## TiMoRu2 in P4/mmm, uniaxially strained by +3% along [001]
GGA-PBE results
remark: doubtful
strain energy: 7.615 meV atom⁻¹

## Fe3InO6 in R3, in the Fe3GaO6 lattice
GGA-PBE results
magnetization M: 0.50 μB per atom

## PbTi2SnO6 in P4/mmm
HSE03 results
theoretical energy band gap: 2.05 eV

## MgCrNiO4 in Pmmn
PBE+U results
max. atomic spin moment m_s: 2.840 μB

## triiron silicide (Fe3Si) in Pm-3n, in the V3Si lattice
PW91 results
DOS near E_F (about ±0.2 eV): 0.688 states/eV per atom
spin polarisation in the vicinity of the Fermi level: -18.77 %
max. atomic spin moment m_s: 2.385 μB
experiment: unstrained Fe3Si (D0_3 (AlFe3 type), Fm-3m): ordered moment 2.2 μB (for Fe, 0 K, C site)

## LaAgO2 in R-3m, at 10 gigapascals
GGA-PBEsol results
volume: 17.4 Å^3/atom

## zinc oxide (ZnO), uniaxially strained by -1.5% along [0001]
PET-OMAD-S (machine-learned potential) results
strain energy: 1.256 meV atom⁻¹
tension-positive uniaxial stress: -2.175 GPa

## SrAl2TiO6 in Imm2, at 3 gigapascals
PET-OMat-S (machine-learned potential) results
volume: 10.2 Å^3/atom